DFT results

A Ga atom (bonded to 5 O at 1.83 to 2.04 Å; 2.6 Å from the defect's centre; 1.0 Å into the amorphous InGaZnO4 from the interface) at interstitial H (charge +1; 0.5 Å into the amorphous HfO2 from the interface) in a stack of amorphous HfO2 on amorphous InGaZnO4 was studied in HSE06 ΔSCF (remark: atoms' shifts narrowly missed their lab check; one small model of the interface), where its ΔE_B(Ga 2p) relative to the same atom in the defect-free system equals 0.68 eV.